First-principles data

According to hybrid DFT (HSE06), BaMgBiCl (P4/nmm, No. 129) has a calculated min. direct gap of 1.59 eV.
At the r2SCAN+rVV10 level, LiSb3O7 (Pc, No. 7) shows a calculated min. direct gap of 2.43 eV.
At the DFT (r2SCAN) level, LaB3N4 (P-62c, No. 190) shows a calculated min. direct gap of 1.88 eV.
In the lab, LiInTe2 (chalcopyrite, I-42d) shows a band gap of 1.46 eV. According to hybrid DFT (HSE06), LiInTe2 (P-4m2, No. 115) has a calculated min. direct gap of 1.69 eV.
According to hybrid DFT (HSE06), AgSr2BiS4 (Cmmm, No. 65) has a calculated min. direct gap of 2.44 eV.
In experiments on Bi2Se3 (R-3m), the band gap is 0.28 eV (tetradymite type). At the hybrid DFT (HSE06) level, rhombohedral Bi2Se3 (R-3m, No. 166) shows a calculated min. direct gap of 0.82 eV.
According to hybrid DFT (HSE06), LaMgSbO (P4/nmm, No. 129) has a calculated min. direct gap of 1.56 eV.
At the hybrid DFT (HSE06) level, Cs2CdZrSe4 (Fddd, No. 70) shows a calculated min. direct gap of 3.32 eV.